Calculated properties

Formula	System	Theory	Remark	Shortest W_ads–N_surf bond distance [Å]	Shortest H···Cl hydrogen-bond distance (surface N-H donor) [Å]	Largest W-Cl bond length change, adsorbed minus free molecule [Å]
WCl₅/GaN(0001) with NH₂ and NH₃ on the top-layer Ga atoms in a 3:1 ratio	intact molecule, surface coverage 0.95 nm^-2	r2SCAN+rVV10	the slab has an unscreened polarization field; a bond of the surface opens	1.99	2.06	0.165